Simulation summary

Within DFT (r2SCAN), the Br$_\text{i}$ defect in rhombohedral Nb$_{6}$Sr$_{7}$O$_{21}$ in R-3 (remark: for that concentration alone) is found to have a binding energy of one added Br atom of -1.26 eV.

Within DFT (r2SCAN), the Br$_\text{i}$ defect in rhombohedral MgSc$_{2}$O in R-3m is found to have a binding energy of one added Br atom of 0.19 eV, a volume that one added Br atom takes up of 18.1 Å³ and a change of the cell's net moment with one Br atom added of 0.00 μB.

The Br$_\text{i}$ defect in tetragonal Ta$_{3}$Ge in I-4 was studied in DFT (r2SCAN), where its binding energy of one added Br atom equals -5.14 eV, its volume that one added Br atom takes up equals 23.4 Å³ and its change of the cell's net moment with one Br atom added equals 0.00 μB.

Within DFT (r2SCAN), the Br$_\text{i}$ defect in rhombohedral Cu$_{5}$Mg in R32 (remark: sensitive to the k-mesh, for that concentration alone, with the framework broken) is found to have a binding energy of one added Br atom of -2.46 eV.

Within DFT (r2SCAN), the Br$_\text{i}$ defect in triclinic Hf$_{11}$N$_{12}$ in P-1 is found to have a binding energy of one added Br atom of -4.95 eV, a volume that one added Br atom takes up of 14.2 Å³ and a change of the cell's net moment with one Br atom added of 0.00 μB.

Within r2SCAN+rVV10, interstitial Br in Sc5SbTe5 in C2/m is found to have a binding energy of one added Br atom of -0.14 eV, a volume that one added Br atom takes up of 20.6 Å³ and a change of the cell's net moment with one Br atom added of 0.00 μB.

The Br$_\text{i}$ defect in tetragonal ordered Hg$_{0.4}$Cd$_{0.4}$Zn$_{0.2}$Te in I-4m2 was studied in r2SCAN+rVV10 (remark: may include the filling of a band, with the framework broken), where its binding energy of one added Br atom equals -0.62 eV.

Within DFT (r2SCAN), interstitial Br in Cs2K2TeO5 in P42/mnm (remark: may include the filling of a band) is found to have a binding energy of one added Br atom of -0.42 eV.

Within DFT (r2SCAN), the Br$_\text{i}$ defect in orthorhombic divanadium carbide (V$_{2}$C) in Pbcn (remark: with the framework broken) is found to have a binding energy of one added Br atom of -4.62 eV.

Interstitial Br in ZnBe3O4 in I-42m was studied in DFT (r2SCAN), where its binding energy of one added Br atom equals -8.20 eV, its volume that one added Br atom takes up equals 23.8 Å³ and its change of the cell's net moment with one Br atom added equals 1 μB.

Within DFT (r2SCAN), the Br$_\text{i}$ defect in monoclinic W$_{4}$Gd$_{2}$O$_{15}$ in P2$_{1}$/c is found to have a binding energy of one added Br atom of -1.64 eV, a volume that one added Br atom takes up of 9.4 Å³ and a change of the cell's net moment with one Br atom added of 1 μB.

Interstitial Br in D022 TiAl3 in I4/mmm was studied in DFT (r2SCAN) (remark: with the framework broken), where its binding energy of one added Br atom equals -4.89 eV.